{"formula": "C_O-H complex near the amorphous Al2O3/bixbyite In2O3(001) interface", "case": "6.2 Å from interface 1, on the bixbyite In2O3 side", "xc": "HSE06 hybrid DFT", "remark": "one site in one model; the defect moves or rebonds away from this site; an unsure charge correction; the passivant doesn't stay bonded at the defect; includes a wider rearrangement of the stack; its depth differs with its charge; not checked against measurements", "detachment energy of hydrogen as a free atom, with the charge state staying at +5 [eV]": 3.12}
{"formula": "bare cubic TaN(100), distorted", "case": "surface Ta atom (bonded to 5 N, and to Cl of the adsorbate; 0.7 Å below the adsorbate-free surface's top heavy atom) beside reacted MoOCl4 (split into Cl4Mo (on N and Ta) and O (on Ta)), coverage 0.65 per nm²", "xc": "r²SCAN ΔSCF on r²SCAN+rVV10 geometries", "remark": "its lab check passed, but had no case like this; the thin slab distorts; the surface is metastable, as it has a lower form; the slab is probably too thin, so it may be 0.4 eV off; its calibration, in a metal, may not carry over; other products may be lower", "E_B(Ta 4f7/2) (E_F = 0, calibrated to one experimental line) [eV]": 24.02}
{"formula": "an extra Rh atom in amorphous Al2SiO5", "case": "charge 0, mean over cells' lowest sites", "xc": "r²SCAN+rVV10 on r²SCAN geometries", "remark": "not checked against measurements; a learned potential made the glass", "heat of solution relative to bulk Rh [eV]": 2.91, "solution energy relative to an isolated Rh atom [eV]": -2.88}
{"formula": "cation–anion co-doped tetragonal Hf0.5Zr0.5O2 (P42/nmc) with Ta on 12.5% of cation sites and N on 6.25% of anion sites", "case": "fully relaxed, single Hf14Zr14Ta4O60N4 SQS", "xc": "DFT-LDA", "remark": "not checked against measurements", "pseudocubic lattice parameter, shortest axis [Å]": 5.005, "length of the middle pseudocubic axis [Å]": 5.033, "longest pseudocubic lattice parameter [Å]": 5.121}
{"formula": "pristine Mo(110)", "case": "surface Mo atom (bonded to 10 Mo, and to S of the adsorbate; level with the adsorbate-free surface's top heavy atom; one of 2 alike) beside reacted SO2 (split into 2 × O (on Mo) and S (on Mo)), at a coverage of 0.89/nm²", "xc": "r²SCAN on r²SCAN+rVV10 geometries", "remark": "other products may be lower", "initial-state Bader charge of Mo (no core hole) [e]": 0.15, "Bader charge on core-ionised Mo, counting the hole's positive charge [e]": -0.30}
{"formula": "bare Ru(0001) surface", "case": "band of the Ru-F stretch of F bonded to Ru and W (2 modes per cell) at the reacting site after the step WF4* → WF3* + F* (earlier: WF6 dissociates at its bond to F, then the fragment gives F to the face), 1.0 nm² supercell", "xc": "DFT (PBEsol)", "remark": "such values missed their lab check in r2SCAN+rVV10; the product may have lower forms", "harmonic band position averaged over modes with intensities as weights [cm⁻¹]": 320}
{"formula": "TiO2 (amorphous)", "case": "reaction Ti-O + HCl → Ti-Cl + H-O of one molecule with one Ti-O bond, one Ti–O bond, d = 1.92 Å, picked to give a low TS energy, attacked Ti with CN(O) = 5, leaving O with CN(Ti) = 3, angles to the bond 101° and 131°, before the molecule approaches", "xc": "r²SCAN+rVV10", "remark": "a learned potential made the glass", "Bader charge on Ti at the site of attack [e]": 2.27, "Bader charge on the leaving O atom [e]": -1.22}
{"formula": "MoN", "sg": "Pnma", "case": "Ge diffusing by the vacancy mechanism, on the Mo site, paired with a V_Mo, axes b < c < a", "xc": "r2SCAN meta-GGA", "remark": "this method missed its lab check; the perfect host can distort, which makes this less sure; a structure wasn't relaxed in its final electronic state", "Q at fixed vacancy concentration [eV]": 1.68}
{"formula": "α-cristobalite SiO2(101) with 4.9 single silanols per nm²", "case": "reaction O-H* + SnBr4 → O-SnBr3* + HBr (first ligand exchange), 1.63 nm² cell", "xc": "transition-state theory on HSE06-D3(BJ)//r²SCAN+rVV10 with a ωB97M-V cluster correction", "remark": "r2SCAN+rVV10 missed its lab check on barriers; the products lie above the transition state", "decadic logarithm of the unimolecular rate constant (s⁻¹) for reaction of the adsorbed complex at 300 °C": 3.7, "decadic logarithm of the unimolecular rate constant (s⁻¹) for reaction of the adsorbed complex at 400 °C": 4.9}
{"formula": "4H-CSi", "case": "As-N pair (As_Si–N_C), lowest-energy configuration for each charge state", "xc": "DD-r²SCAN", "remark": "the pair may not be bound; not checked against measurements", "lowest eigenvalue of the elastic dipole tensor in charge state +2, with the Fermi level at the VBM (positive for lattice expansion) [eV]": -6.5, "middle eigenvalue of the elastic dipole tensor, charge state +2, E_F at the valence band maximum (positive for lattice expansion) [eV]": 2.3, "most positive principal value of the elastic dipole tensor for charge state +2, Fermi level pinned at the VBM (positive for an expansive defect) [eV]": 2.8}
{"formula": "PbTiO3 with the perovskite structure", "case": "(111) film, +2% equibiaxial in-plane strain, Cm phase, pseudocubic axes labelled so that a ≤ b ≤ c", "xc": "DFT-LDA", "remark": "not checked against measurements", "a [Å]": 3.932, "b [Å]": 3.932, "lattice constant c [Å]": 3.991, "formula unit volume V_fu [Å³]": 61.65, "average M–X–M angle between connected octahedra [°]": 167.8, "maximum lattice angle deviation from 90° [°]": 2.0}
{"formula": "amorphous In-Ga-O with In:Ga = 1:1", "case": "In atom (with a share of the trapped electrons; neighbours O at 2.13 and 2.21 Å; nearest metal Ga at 3.15 Å; 2.82 Å from the defect) at interstitial H (charge -1; as a hydroxyl; nearest metals Ga at 2.4 Å, In at 2.7 Å, In at 2.8 Å, Ga at 3.0 Å and Ga at 3.1 Å)", "xc": "r2SCAN meta-GGA", "remark": "not checked against measurements; a learned potential made the glass; it may ionize in a larger cell; metals trap two of the electrons, and in HSE06 such forms are almost never as stable as charge +1; without the cell's charged background, about 0.2 eV higher per unit of positive charge; with the core hole its sign may differ", "In 1s binding energy shift in the initial-state approximation, relative to the In mean in the pristine film [eV]": 0.10, "In 1s BE shift (initial state only, same atom, defective minus pristine) [eV]": 0.03}
{"formula": "protonolysis reaction GaF3(g) + HBr(g) → GaBrF2(g) + HF(g)", "xc": "PW6B95-D3(BJ)//ωB97X-D3(BJ)", "Δ_rH(298 K) [kJ mol⁻¹]": -46.7}
{"formula": "S2W", "sg": "P63/mmc", "case": "2H phase, stretched in the [10-10] direction, transverse and shear stresses relaxed", "xc": "r²SCAN+rVV10", "lowest phonon frequency at 22.5% tensile strain (small-supercell wavevectors, translational modes excluded, negative if imaginary) [THz]": 0.47}
{"formula": "ferroelectric orthorhombic HfO2", "case": "Mg-vacancy pair (Mg_Hf–V_O), charge -1, spin 1/2, on the O site with 3 Hf at a mean 2.10 Å, about C1 symmetry, nucleus: O with 3 Hf at 2.06 to 2.15 Å and 1 Mg at 2.47 Å, 4.18 Å from the atom with the most spin", "xc": "DD-PBE0 on HSE06 geometries", "remark": "the electron may be partly the host's own", "isotropic hyperfine interaction with the oxygen-17 nucleus [MHz]": -15.0, "electron–nuclear dipolar coupling constant T for ¹⁷O (A∥ = A_iso + 2T) [MHz]": -1.73, "¹⁷O nuclear quadrupole coupling e²Qq/h [MHz]": -1.23, "atomic spin population (Voronoi partitioning) [electrons]": 0.026}
{"formula": "CHOH adsorbed on the MeCp-precovered Rh(211) surface (1.7 MeCp/nm²)", "case": "1.78 nm² surface supercell", "xc": "r²SCAN+rVV10//rev-vdW-DF2", "remark": "the same calculation in rev-vdW-DF2 missed its lab check on clean surfaces; the layer has a lower arrangement that the search missed; the slab's lower magnetic state isn't used", "formation energy taking CH4(g), H2O(g) and H2(g) as reference states [eV]": 0.71}
{"formula": "RuO4(ads) on RuAl(110) with Al/Ru termination", "xc": "optB88-vdW//rev-vdW-DF2", "remark": "the same calculation in rev-vdW-DF2 missed its lab check", "adsorption energy (negative values indicate binding) [eV]": -6.66, "ΔE_f (vs. Ru(s), H2O(g), H2(g)) [eV]": -0.57}
{"formula": "gaseous GaF(OH)2", "case": "name: fluorodihydroxogallium", "xc": "binary-encounter-Bethe (BEB) theory on Hartree-Fock orbitals with an ωB97M-V threshold", "remark": "this method missed its lab check", "maximum total electron-impact ionization cross section [Å²]": 6.84}
{"formula": "polar orthorhombic (Pca21) Hf0.5Zr0.5O2 with N on 3.12% of the anion sites and compensating vacancies on 1.56% of the O sites", "case": "(111) film at 0% biaxial strain, one quasi-random Hf16Zr16O61N2 cell, uniform polarization reversal with the polar and spacer layers swapping roles", "xc": "DFT (PBEsol)", "remark": "the same calculation in r2SCAN+rVV10 missed its lab check; real films switch at far lower fields", "intrinsic switching field from the maximum slope of the energy path, forward [MV/cm]": 12.5, "intrinsic coercive field for backward switching, from the steepest slope of the energy path [MV/cm]": 8.3}
{"formula": "MeSH adsorbed on bare monoclinic ZrO2(-111)", "case": "molecular adsorbate, areal density 0.75 nm⁻²", "xc": "rev-vdW-DF2//r²SCAN+rVV10", "remark": "not checked against measurements; at best metastable, as a reacted form is lower in r2SCAN+rVV10", "E_ads (negative for stable adsorption) [eV]": -0.93}
{"formula": "V_O + H near the interface of o-Hf0.5Zr0.5O2(100) on amorphous SiO2", "case": "in o-Hf0.5Zr0.5O2, 5.9 Å away from interface 1", "xc": "HISS", "remark": "one site in one model; not checked against measurements", "detachment energy of hydrogen as a free atom, with the charge state staying at +1 [eV]": 3.77, "detachment energy of hydrogen as a free atom, with the charge state staying at 0 [eV]": 2.88, "detachment energy of hydrogen as a free atom, with the charge state staying at -1 [eV]": 3.09, "binding energy (positive if bound) relative to a free H atom (Fermi level at mid-gap of orthorhombic Hf0.5Zr0.5O2) [eV]": 2.75, "binding energy (positive if bound) relative to a free H atom (Fermi level at the CBM of orthorhombic Hf0.5Zr0.5O2) [eV]": 2.60}
{"formula": "wurtzite AlN co-doped with Zn (8.33% of cation sites) and Zr (8.33% of cation sites)", "case": "(0001) film, -3% biaxial strain, Al40Zn4Zr4N48 SQS cell, homogeneous polarization switching via the h-BN-like structure", "xc": "r²SCAN+rVV10", "mean displacement of the anion sublattice relative to the cation sublattice [Å]": 1.274, "average dynamical charge per anion along the switching path [e]": -2.89}
{"formula": "gas-phase protolysis Mo(N(CH3)2)4 + N2H4 → Mo(N(CH3)2)3(NH2NH) + HN(CH3)2", "xc": "transition-state theory with Eckart tunneling on r²SCAN-D4//ωB97X-D3(BJ)", "remark": "the same calculation in ωB97M-V missed its lab check on rates", "common logarithm of the high-pressure limiting rate coefficient in cm³ molecule⁻¹ s⁻¹ at 100 °C": -20.2, "common logarithm of the high-pressure limiting rate coefficient in cm³ molecule⁻¹ s⁻¹ at 200 °C": -19.1, "common logarithm of the high-pressure limiting rate coefficient in cm³ molecule⁻¹ s⁻¹ at 300 °C": -18.3, "common logarithm of the high-pressure limiting rate coefficient in cm³ molecule⁻¹ s⁻¹ at 400 °C": -17.7}
{"formula": "CTa", "sg": "Fm-3m", "case": "La diffusing by the vacancy mechanism, Ta-site substitutional–vacancy pair, vacancy also on the Ta site", "xc": "PBEsol on r²SCAN geometries", "remark": "the same calculation in r2SCAN missed its lab check", "Q at fixed vacancy concentration [eV]": 5.19}